PBEsol gives rhombohedral Co₄P₄SeS₃ (space group R3, rhombohedral) (ε_biax = +1.2% in the (10-10) plane) a static dielectric constant of 27.9. r2SCAN predicts that orthorhombic BaCa₃S₄ (space group Cmmm, orthorhombic) (+4.5% shear deformation between [001] and [100]) has a static dielectric constant of 13.7.